With DFT-PBEsol, we obtain for strontium replacing barium in BaGe6 (P2_1/m, #11) (1 out of 4) a ΔE_sub of 0.35 eV.
With MGGAC, we obtain for Pt3S2Se2Te2 (P3m1, #156) a near-Fermi-level density of states (DOS, window half-width ≈ 0.4 eV) of 0.286 states/eV per atom.